Calculated properties

## ScAlTaNbO₈ (space group Cm, #8)
RPBE results
average electron effective mass: 1.22 mₑ

## Ga₃Al₂As₂P₃ (space group Cm, #8)
PBE+D3(BJ) results
remark: doubtful
average electron effective mass: 0.26 mₑ

## Ge₅SiAsP₅ (space group Cm, #8)
r2SCAN+D3(BJ) results
average electron effective mass: 0.41 mₑ

## Hf₄ZrSe₁₀ (space group C2/m, #12), two-dimensional crystal, thickness 1 layer
r2SCAN+D3(BJ) results
remark: doubtful
average electron effective mass: 0.40 mₑ